interstitial H near the interface of amorphous Al2O3 on monolayer WSe2, 0.4 Å into the monolayer WSe2 from interface 2, bonded to 1 O at charge +1, bonded to 1 Al at charge -1 | HSE06+D3(BJ) (remark: one site in one model; a metastable level; includes a wider rearrangement of the stack; not converged with the cell's size; a charge may be bound only by the small cell; this method missed its lab check; includes rebonding) | vertical charge transition level (0 → -1, at the charge-0 geometry) above the valence band edge of monolayer WSe$_2$: 1.42 eV | ionic relaxation energy in charge state -1 after a vertical transition from charge state 0: 1.36 eV | mass-weighted structural difference between the equilibrium geometries in charge states 0 and -1: 8.4 amu^½ Å
interstitially incorporated O close to where an amorphous HfO$_2$ film meets a single layer of WSe$_2$, 0.1 Å into the monolayer WSe2 from interface 1, bonded to 1 Hf + 1 Se at charge 0, bonded to 3 Hf at charge -2 | HSE06+D3(BJ) (remark: one site in one model; a metastable level; includes a wider rearrangement of the stack; not converged with the cell's size; this method missed its lab check; includes rebonding) | vertical charge transition level (0 → -1, at the charge-0 geometry) above the valence band edge of monolayer WSe$_2$: 1.55 eV | ionic relaxation energy in charge state -1 after a vertical transition from charge state 0: 0.82 eV | mass-weighted structural difference between the equilibrium geometries in charge states 0 and -1: 4.1 amu^½ Å